First-principles data

crystal  space group  system  method  result
β-gallia  C2/m, monoclinic  Ca_Ga–Gaᵢ, charge 0, on the Ga site with 6 O at 1.94 to 2.07 Å  DFT (r2SCAN)  Bader charge of one Ga atom 3.9 Å from the defect center 1.30 e; Bader charge of one O atom 3.9 Å from the defect center -1.32 e; Bader charge of one Ga atom 4.3 Å from the defect center 2.00 e; Bader charge of one O atom 6.3 Å from the defect center -1.31 e
cubic gallium monoarsenide  -  Ga_As–Mg_Ga, charge -1  DFT (r2SCAN)  average Bader charge of 3 Ga atoms 5.2 Å from the defect center 0.66 e